Q: What does r2SCAN meta-GGA give for CdAuCuSiTe4 (I-4)?
A: The atomic volume is 29.4 A^3/atom.

Q: What does DFT (PBEsol) give for InZnCsBr2Cl4 (C2)?
A: The formation energy per atom is -1.33 eV/atom.

Q: What does r2SCAN meta-GGA give for La3Ni2Au (P4/mmm)?
A: The computed energy gap is 0.00 eV.

In the lab, TiO2 (anatase, I41/amd) shows a refractive index of 2.554 (at 589 nm). In the lab, TiO2 (rutile, P42/mnm) shows an electronic permittivity of 7.37 (weighted mean over directions) and a size of the birefringence of 0.287 (at 589 nm).
Q: What does DFT (PBEsol) give for pyrite-type TiO2 (Pa-3)?
A: The mean clamped-ion dielectric constant is 9.873, the polarization-averaged long-wavelength refractive index is 3.142 and the n_e − n_o is 0.000.